## KFe3O6 in C2/m
r²SCAN+rVV10 results
density: 3.59 g/cm³
cohesive energy: 4.84 eV/atom

## CsRbPa2Se6 in Fm-3m, cubic
DFT-r2SCAN results
electronic permittivity by r2SCAN: 8.91

## Ba2Mg3CdSb4 in C222, orthorhombic
mBJ results
theoretical excess of the least direct gap over the band gap in mBJ: 0.31 eV

## quadruple perovskite TmCu3Fe4O12
r²SCAN linear response results
magnon bandwidth by linear response: 101 meV
Curie-Weiss temperature by linear response: -887 K
magnon speed by linear response: 31.6 km/s